{"compound": "O vacancy occupied by a single H atom in amorphous In-Ga-Zn-O (In:Ga:Zn = 1:2:1)", "system": "mean over 3 sites with 1 In + 2 Ga + 1 Zn around the site, Fermi level at the conduction band minimum, against ½O2 and ½H2", "method": "DFT-HSE06", "remark": "a learned potential made the glass; not checked against measurements", "formation energy (charge +1) [eV]": 3.36}
{"compound": "atomic H coadsorbed with 9.1 preadsorbed C atoms per nm² on Mo(110)", "system": "1.75 nm² cell", "method": "r²SCAN+rVV10//rev-vdW-DF2", "remark": "the same calculation in rev-vdW-DF2 missed its lab check on clean surfaces; the surface itself rearranges; the layer rearranges into a lower form than its reference; may include a further rebuilding of the surface", "formation energy (against H2(g)) [eV]": -1.41}